Simulation summary

* amorphous In-Ga mixed oxide with a molar In-to-Ga ratio of 1:1, In atom (bonded to 6 O; 4.00 Å from the defect) at interstitial H (charge -1; as H on metal; nearest metals Ga at 1.7 Å, In at 2.0 Å, Ga at 3.3 Å, In at 3.3 Å and In at 3.4 Å): DFT (r2SCAN) (remark: not checked against measurements; a learned potential made the glass; usually not the lowest form at this charge; without the cell's charged background, about 0.2 eV higher per unit of positive charge; with the core hole its sign may differ) initial-state In 1s binding energy relative to the average for indium in the defect-free film 0.43 eV, initial-state In 1s core-level binding energy shift relative to the same atom in the defect-free structure -0.03 eV
* amorphous In-Ga mixed oxide with a molar In-to-Ga ratio of 3:1, In atom (bonded to 5 O and 1 H; to 6 O without the defect; 2.05 Å from the defect) at an O vacancy holding two H (charge +2; as one H on metal and a hydroxyl; the missing O was bonded to 2 In and 2 Ga; nearest metals Ga at 2.0 Å, In at 2.2 Å, Ga at 2.2 Å, In at 2.7 Å and Ga at 3.4 Å): DFT (r2SCAN) (remark: not checked against measurements; a learned potential made the glass; without the cell's charged background, about 0.2 eV higher per unit of positive charge; with the core hole its sign may differ) initial-state In 1s binding energy relative to the average for indium in the defect-free film 0.29 eV, initial-state In 1s core-level binding energy shift relative to the same atom in the defect-free structure 0.43 eV
* amorphous In-Zn oxide (In:Zn = 2:1), In atom (bonded to 5 O; 3.77 Å from the defect) at interstitial H (charge -1; as H on metal; nearest metals In at 1.8 Å, In at 1.9 Å, Zn at 2.9 Å, In at 3.0 Å and Zn at 3.4 Å): DFT (r2SCAN) (remark: not checked against measurements; a learned potential made the glass; usually not the lowest form at this charge; without the cell's charged background, about 0.2 eV higher per unit of positive charge; with the core hole its sign may differ) initial-state In 1s binding energy relative to the average for indium in the defect-free film -0.05 eV, initial-state In 1s core-level binding energy shift relative to the same atom in the defect-free structure 0.03 eV
* amorphous In-Zn mixed oxide with a molar In-to-Zn ratio of 5:1, In atom (bonded to 6 O; 3.52 Å from the defect) at interstitial H (charge +1; as a hydroxyl; nearest metals In at 2.4 Å, Zn at 2.5 Å, In at 2.6 Å, Zn at 2.9 Å and In at 3.2 Å): DFT (r2SCAN) (remark: not checked against measurements; a learned potential made the glass; without the cell's charged background, about 0.2 eV higher per unit of positive charge; with the core hole its sign may differ) initial-state In 1s binding energy relative to the average for indium in the defect-free film 0.29 eV, initial-state In 1s core-level binding energy shift relative to the same atom in the defect-free structure 0.02 eV